Calculated properties

Within RPBE, MgCdS2 (space group R3m) (-1% biaxial strain in the (0001) plane) is found to have a directional harmonic mean hole mass ⟨1/m$_h$*⟩⁻¹ of 0.503 mₑ, an E$_{strain}$ of 1.541 meV/atom and an average in-plane normal stress (+ tensile, − compressive) of -0.936 GPa.